optB86b-vdW predicts that Y4PtSe3 in I4/mmm has a calculated density of 6.87 g/cm³, a signed distance to the hull of all other phases (positive above) of 38 meV/atom and a DOS at the Fermi level of 0.96 per eV per atom.

r2SCAN+U gives Mn2Ge3O8 in P4332 (elements: metals) a minimum site-exchange energy of two unlike atoms of 2.28 eV.

r2SCAN, against HSE06's band edges predicts that Zn at the Al position in Sr12Al14O33 in I-4 has an acceptor charge transition level referenced to the VBM of 1.22 eV, a depth ΔE of the deepest defect level from the closer of E_c and E_v of 1.22 eV, a defect-related photoluminescence (PL) peak energy of 0.39 eV and a classical barrier for nonradiative carrier capture of 0.03 eV.

r2SCAN+rVV10 gives the (001) surface of In2Se5 in C2/m (remark: perhaps lowered by a distortion) a surface energy per unit area of 0.19 J m⁻².

r2SCAN gives Cu3Ga3Te4Se2 in C2 a calculated density of 5.82 g/cm³, a signed distance to the hull of all other phases (positive above) of 17 meV/atom and an E_coh per atom of 3.26 eV per atom.

r2SCAN+rVV10 gives BaIrGa3 in I4mm an elastic shear modulus of 27 GPa and an elastic modulus of 73 GPa.

r2SCAN predicts that K3GaS3 in P2_1/c has a donor level depth E_C − E_D (hydrogenic model) of 87.9 meV, an effective Bohr radius of a hydrogenic donor of 9.7 Å and an effective static dielectric constant seen by a point charge of 9.2.

r2SCAN gives the (001) KPrPdO3 surface in C2/m (remark: 4f levels left out) an IP of 2.52 eV.